DFT results

When SnSi₂O₆ in C222 is calculated with DFT (LDA) (remark: doubtful), the formation enthalpy is -2.5 eV per atom.
When NbNaO₃ in R3m is calculated with SevenNet-0 (machine-learned potential), the formation enthalpy is -2.4 eV per atom. Measurements on NbNaO3 (orthorhombic, Pbcm) find a formation enthalpy of -1287 kJ/mol (298 K).
We ran PBEsol+D3 on AlGa₃Sb₄ in P4̄m2 and found that its formation enthalpy is -0.1 eV per atom.
We ran SevenNet-l3i5 (machine-learned potential) on SnPdNiAu in P3m1 and found that its formation enthalpy is -0.1 eV per atom.
We ran DFT-PBE on Zr₃HfSe₈ in Pmm2 and found that its formation enthalpy is -1.1 eV per atom.
We ran DFT-PBEsol on AlTiBi₂O₆ in P4/mmm (remark: doubtful: it includes the strain energy of another functional's geometry) and found that its formation enthalpy is -2.1 eV per atom.
We ran DFT (LDA) on AlScO₃ in R32 (remark: doubtful: it includes the strain energy of another functional's geometry) and found that its formation enthalpy is -3.7 eV per atom.
We ran DFT-PBEsol on ScBN₂ in P3m1 and found that its formation enthalpy is -0.8 eV per atom.
We ran DFT (LDA) on SnTaTe₄ in P2/m (remark: doubtful: it includes the strain energy of another functional's geometry) and found that its formation enthalpy is -0.2 eV per atom.
When FeCoPd2B4 in Pm is calculated with SevenNet-l3i5 (machine-learned potential) (remark: doubtful: it relaxed to a cell whose proportions differ from the given one's by over 8%), the formation enthalpy is -0.2 eV per atom.
When Sb₂O₃ in Fd3̄m is calculated with MACE-MPA-0+D3(BJ) (machine-learned potential), the formation enthalpy is -1.5 eV per atom. Measurements on it find a formation enthalpy of -1440.6 kJ/mol for Sb4O6 (cubic, 298 K).
When LuYIn2O6 in Imm2 is calculated with DFT-r2SCAN, the formation enthalpy is -2.7 eV per atom.
We ran rev-vdW-DF2 on GeZnO₂ in P4mm and found that its formation enthalpy is -1.1 eV per atom.
We ran MACE-MPA-0 (machine-learned potential) on CuNiRh4S8 in F-43m and found that its formation enthalpy is -0.5 eV per atom.
When La₁₀Ge₃Si₃ in P6̄2m is calculated with rev-vdW-DF2 (remark: doubtful: it includes the strain energy of another functional's geometry), the formation enthalpy is -0.6 eV per atom.
We ran DFT-PBE on ZnCaNI in R3m and found that its formation enthalpy is -0.6 eV per atom.